Simulation summary

compound  symmetry  case  theory  remark  ionization energy [eV]  experimental value
(001) CuTaS3 surface  Pnma, no. 62  film 17.5 angstroms in thickness  PBEsol  -  5.5  -
Mo2Te3S  Cm, no. 8  nanosheet, 2L  r2SCAN  doubtful  5.4  -
(001) diamond cubic Si surface  -  17.8 Å layer with hydrogen surface passivation  optB86b-vdW  -  5.0  -
alpha-cristobalite SiO2  P41212  (001) surface, 5.3 Å film  PBEsol  -  7.8  SiO2 (amorphous): ionisation energy = 9.4 eV
(11-20) Cd2SeTe surface  R3m, no. 160  film 8.9 angstroms in thickness  PBE  -  5.4  -
SnGeO4  -  thin (001)-oriented layer, ~8 Å slab cut parallel to the {101} planes of the tetragonal parent structure  PBEsol  -  7.3  -
(11-20) AlGa2As3 surface  P3m1, no. 156  film 10.0 angstroms in thickness  rev-vdW-DF2  -  5.2  -
MgCaO2  R-3m  (10-10) surface, 5.5 Å film  PBE+D3(BJ)  -  4.4  -